DFT results

| Compound | Symmetry | Theory | Result |
|---|---|---|---|
| trigonal TlAgTeCl6 | P312 | r2SCAN+rVV10 | in-plane (ab) hole effective mass 3.9 m0; hole eff. mass (c direction) 2.1 m0 |
| inverse spinel CuGa2O4 | P4_122 | r²SCAN | hole eff. mass (c direction) 23 m0 |